## rhombohedral HfTaC$_{2}$ (R$\bar{3}$m, no. 166), neutral V$_{\mathrm{C}}$
r2SCAN with the RPA's correction results
C vacancy formation energy with RPA correction: 1.39 eV

## 211 MAX phase V$_{2}$AlC, neutral Va$_{\mathrm{C}}$
r2SCAN with the RPA's correction results
C vacancy formation energy with RPA correction: 2.11 eV